{"formula": "Br|Si3|CH3 at +1% strain with 19×10¹² electrons per cm²", "xc": "Quantum ESPRESSO (PBE, charged gate)", "Stark shift of the band gap [meV]": 26, "capacitive effective thickness [nm]": 1.42}
{"formula": "H|Si5|H at +1.5% strain with 8×10¹² holes per cm²", "xc": "Our DFT code (LDA, charged gate)", "Stark shift of the band gap [meV]": -47}
{"formula": "H/Ge4/H structure at an areal electron concentration of 4×10¹² cm⁻² and a strain of +0.5%", "xc": "VASP (PBE, rigid bands)", "Stark shift of the band gap [meV]": -42, "gate bias (V_G) [V]": 1.10}
{"formula": "Br|Si3|H at +1% strain with 18×10¹² holes per cm²", "xc": "Our DFT code (LDA, rigid bands)", "Stark shift of the band gap [meV]": 33, "gate bias (V_G) [V]": -2.25, "capacitive effective thickness [nm]": 1.47}
{"formula": "Br|Si1Ge3Si1|Br at +2% strain with 20×10¹² electrons per cm²", "xc": "VASP (PBE, rigid bands)", "Stark shift of the band gap [meV]": -35, "gate bias (V_G) [V]": 1.49, "capacitive effective thickness [nm]": 1.61}
{"formula": "Br|Ge1Si1|Br at −1% strain with 5×10¹² electrons per cm²", "xc": "VASP (PBE, rigid bands)", "Stark shift of the band gap [meV]": 42, "capacitive effective thickness [nm]": 1.50}
{"formula": "Br/Ge1Si1/CN slab with +2% strain and electron doping of 25×10¹² cm⁻²", "xc": "VASP (PBE, rigid bands)", "Stark shift of the band gap [meV]": 38, "gate bias (V_G) [V]": 1.46, "capacitive effective thickness [nm]": 1.45}
{"formula": "H|Si2|Cl at +1% strain with 5×10¹² holes per cm²", "xc": "Our DFT code (LDA, charged gate)", "Stark shift of the band gap [meV]": -29, "gate bias (V_G) [V]": -0.753, "capacitive effective thickness [nm]": 1.80}